DFT results

We ran RPBE//rev-vdW-DF2 on the elementary step HCOOH* → HCO* + OH* over Ru(10-15) at a PhEt precoverage of 1.8 per nm² (1.69 nm² cell, PhEt: ethylbenzene) (remark: an adsorbed state may be short-lived) and found that its barrier height from the adsorbed reactant to the transition state is 0.55 eV.
When C2(ads) → 2 C(ads) on Ir(100) is calculated with optB88-vdW//rev-vdW-DF2 (remark: the same calculation in rev-vdW-DF2 missed its lab check), the barrier height from the adsorbed reactant to the transition state is 1.14 eV.